According to DFT-PBEsol, Ta4SnC2Se (P-6m2) has a formation energy from the elements of -0.53 eV per atom.

At the PET-OMAD-S (machine-learned potential) level, TaMoN2 (Pmma) shows a formation energy from the elements of -0.86 eV per atom.

At the HSE06+D3(BJ) level, C17H10N5O8Se4 (P-1) (remark: doubtful: the cell isn't fully relaxed) shows a formation energy from the elements of -0.05 eV per atom.

According to MS1, LaIrSbO6 (P-31c) (remark: doubtful: it includes the strain energy of another functional's geometry) has a formation energy from the elements of -1.86 eV per atom.

At the MS1 level, Mg2MoInO6 (R3) shows a formation energy from the elements of -2.20 eV per atom.

At the DFT-r2SCAN level, ZrTaAl (P63/mmc) shows a formation energy from the elements of -0.31 eV per atom.

At the rVV10 level, VW3S4Se4 (Imm2) shows a formation energy from the elements of -0.70 eV per atom.

According to DFT-HSE06, CdGa2GeAs4 (I-42m) has a formation energy from the elements of -0.31 eV per atom.

At the PET-OMat-S (machine-learned potential) level, Cd6Zn4Se2TeS7 (Pm) shows a formation energy from the elements of -0.62 eV per atom.

At the DFT-PBEsol level, Na2LiMoO3F3 (R3) shows a formation energy from the elements of -2.49 eV per atom.

At the optB88-vdW level, TaVPt2Se8 (P-1) (remark: doubtful: it includes the strain energy of another functional's geometry) shows a formation energy from the elements of -0.49 eV per atom.

At the DFT-PBEsol level, C5Ge4Si7 (Pm) shows a formation energy from the elements of 0.52 eV per atom.